{"formula": "cubic carborundum (SiC)", "sg": "F-43m", "case": "substitutional N on the Si site at the Si-core 30° Shockley partial, Burgers vector 1/6⟨112⟩, line along ⟨110⟩, glide plane (111), core structure: glide set, with its core atoms paired along the line, one defect per 12.3 Å of line", "xc": "r2SCAN", "remark": "not checked against measurements", "ε(+1/0) − E_VBM,bulk at the core [eV]": 0.96, "ε(0/-1) − E_VBM,bulk at the core [eV]": 1.61, "charge transition level ε(+1/0) in the bulk, relative to the VBM [eV]": 1.35}
{"formula": "cubic elemental silicon (Si)", "sg": "Fd-3m", "case": "substitutional Ir on the Si site at the interstitial-type Frank partial dislocation, Burgers vector 1/3⟨111⟩, line along ⟨110⟩, fault plane (111), core structure: 5/7 ring, with every atom fourfold, one defect per 15.4 Å of line", "xc": "r2SCAN", "remark": "not checked against measurements", "ε(0/-1) − E_VBM,bulk at the core [eV]": 0.33, "charge transition level ε(+1/0) in the bulk, relative to the VBM [eV]": 0.45, "charge transition level ε(0/-1) in the bulk, relative to the VBM [eV]": 0.76}